DFT results

bare (110) face of tungsten, bis(cyclopentadienyl)dimethylhafnium adsorbed on a full inhibitor layer of butylphosphonic acid (bound by BuPO3H2 → PC4H10O3* + ½ H2; 5.4 per nm²), 1.48 nm² supercell by transition-state theory on optB88-vdW//r2SCAN+rVV10 (remark: not checked against measurements; with estimated vibrations) -> activation energy of non-dissociative desorption at 250 °C (Arrhenius) 0.66 eV, log10 of the rate coefficient for molecular desorption in s⁻¹ at 150 °C 9.9, log10 of the rate coefficient for molecular desorption in s⁻¹ at 250 °C 11.4, log10 of the rate coefficient for molecular desorption in s⁻¹ at 350 °C 12.4
amorphous Si3N4 with surface densities of 4.3 NH2 and 4.3 NH per nm², 1-hexyne adsorbed, 1.16 nm² supercell by transition-state theory on rev-vdW-DF2//r2SCAN+rVV10 (remark: not checked against measurements; one patch of a glass that a learned potential made; the slab has a lower form) -> activation energy of non-dissociative desorption at 250 °C (Arrhenius) 0.60 eV, log10 of the rate coefficient for molecular desorption in s⁻¹ at 150 °C 10.0, log10 of the rate coefficient for molecular desorption in s⁻¹ at 250 °C 11.4, log10 of the rate coefficient for molecular desorption in s⁻¹ at 350 °C 12.3, log10 of the rate coefficient for molecular desorption in s⁻¹ at 450 °C 12.9
Ru(0001) with 1 ML of H in fcc hollow sites, aniline adsorbed, 1.01 nm² supercell by transition-state theory on rev-vdW-DF2//r2SCAN+rVV10 (remark: not checked against measurements) -> activation energy of non-dissociative desorption at 250 °C (Arrhenius) 0.57 eV, log10 of the rate coefficient for molecular desorption in s⁻¹ at 150 °C 9.8, log10 of the rate coefficient for molecular desorption in s⁻¹ at 250 °C 11.1, log10 of the rate coefficient for molecular desorption in s⁻¹ at 350 °C 12.0, log10 of the rate coefficient for molecular desorption in s⁻¹ at 450 °C 12.6
amorphous Al2O3 with 7.2 OH per nm², Mo(CO)6 adsorbed on a full inhibitor layer of 1,2,4-triazole (bound by triazole + OH* → C2H2N3* + H2O; 2.7 per nm²), less one molecule per cell,, 1.11 nm² cell by transition-state theory on ωB97M-V//r2SCAN+rVV10 (remark: not checked against measurements; one patch of a glass that a learned potential made; the slab has a lower form; with estimated vibrations) -> activation energy of non-dissociative desorption at 250 °C (Arrhenius) 0.57 eV, log10 of the rate coefficient for molecular desorption in s⁻¹ at 150 °C 9.6, log10 of the rate coefficient for molecular desorption in s⁻¹ at 250 °C 10.9, log10 of the rate coefficient for molecular desorption in s⁻¹ at 350 °C 11.8